## La2ZnAl3 (P63/mmc)
r2SCAN meta-GGA results
formation energy: -0.5 eV/atom

## Mg5Au4In (P4/mmm)
r2SCAN meta-GGA results
unscreened plasma energy of free electrons: 7.97 eV
least unscreened plasma energy over polarisations: 6.97 eV
lowest plasmon: 8.60 eV
plasmonic quality −ε1/ε2 at 633 nm: 2.9
sunlight absorbed by an opaque piece: 13 %
daylight through a 10 nm film: 26 %

## gallium aluminum chromium fluoride GaAlCrF6 (C2, no. 5)
r2SCAN+U results
electron density of states mass: 10 m_e
effective density of conduction states at 300 K: 7.9e+20 per cm³
distance to the next conduction band of its spin: 0.73 eV
distance to the conduction bottom of the other spin: 0.71 eV
hole mass: 32 m_e
hole density of states mass: 14 m_e

## Sc-Fe-Ga compound Sc8FeGa2 (C2/m, no. 12)
r2SCAN meta-GGA results
states at the Fermi level per eV per atom of its element (Sc 3d): 0.71
states at the Fermi level per eV per atom of its element (Fe 3d): 0.30
states at the Fermi level per eV per atom of its element (Ga 4s): 0.010
states at the Fermi level per eV per atom of its element (Ga 4p): 0.14

## Hf3NbZn2 (P4/mmm)
r2SCAN meta-GGA results
remark: elastically unstable
elastic constant (C11): 120 GPa
elastic constant (C12): 156 GPa
elastic constant (C13): 104 GPa
elastic constant (C33): 135 GPa
elastic constant (C44): 76.2 GPa
elastic constant (C66): 68.5 GPa

## Ac2NiMnO6 (C2/m)
r2SCAN+U results
electrons per atom (filled shells, Ac 5f): 0.4
band centre from the valence band top (filled shells, Ac 5f): -2.71 eV
electrons per atom (filled shells, O 2p): 4.9
band centre from the valence band top (filled shells, O 2p): -2.60 eV

## radium strontium iridium oxide Ra2SrIrO6 (Fm-3m, no. 225)
r2SCAN meta-GGA results
mean electron effective mass: 1.10 m_e

## Y-Rh-Al compound YRh2Al2 (P4/nmm, no. 129)
r2SCAN meta-GGA results
nearest neighbours (Rh–Al): 2.43 Å
nearest neighbours (Y–Rh): 3.16 Å

## Hf-Ni-Zn-Al compound Hf2Ni4ZnAl (P-3m1, no. 164)
r2SCAN meta-GGA results
shear modulus: 64.0 GPa
Young's modulus: 170 GPa
Poisson ratio: 0.33
density: 10.1 g/cm³
hydrostatic bulk modulus: 168 GPa
universal anisotropy index: 0.09

## Rb2TiSeS2 (Cmcm, no. 63)
r2SCAN+rVV10 results
electrons per atom (filled shells, Rb 4p): 6.0
band centre from the valence band top (filled shells, Rb 4p): -10.55 eV
electrons per atom (filled shells, Ti 3d): 2.6
electrons per atom (filled shells, Se 4p): 4.9
band centre from the valence band top (filled shells, Se 4p): -1.32 eV
electrons per atom (filled shells, S 3p): 4.9

## Sn4AsTe7 (P-3m1, no. 164)
r2SCAN+rVV10 results
shear modulus: 12.2 GPa
Young's modulus: 32.9 GPa
Poisson ratio: 0.34
density: 6.44 g/cm³
hydrostatic bulk modulus: 33.4 GPa
universal anisotropy index: 2.5

## Co5Si (Cmmm)
r2SCAN meta-GGA results
interband ε2 (0.5 eV): 82
interband ε2 (0.75 eV): 44
interband ε2 (1 eV): 29
interband ε2 (1.25 eV): 24
interband ε2 (1.5 eV): 18
interband ε2 (2 eV): 17